Calculated properties

Task: estimate the DFT (PBEsol) result for the Nb4ZnSnC2(11-20) surface in No. 187 (6.3 Å film).
Answer: density of electronic states g(E) within roughly 0.2 eV on either side of the Fermi level 0.750 states/eV per atom

Q: What does HSE06 hybrid DFT give for P substituting for In in wolframite-type InVO4 in P2/c (1 in 4)?
A: The calculated energy gap between occupied and unoccupied states is 1.829 eV, the total magnetization of the cell is 2 μB and the highest spin moment of any atom is 1.593 μB.

Q: What does optB88-vdW give for Se substituting for S (site 4 of 4) in Nb6InS8 in P3 (6.25% Se)?
A: The density of electronic states g(E) within roughly 0.4 eV on either side of the Fermi level is 0.321 states/eV per atom.

Q: What does r2SCAN meta-GGA give for the point defect Cu_Pd (site 1 of 4) in MoPd9Ag2 in No. 123 (1 in 18)?
A: The density of electronic states g(E) within roughly 0.4 eV on either side of the Fermi level is 0.890 states/eV per atom.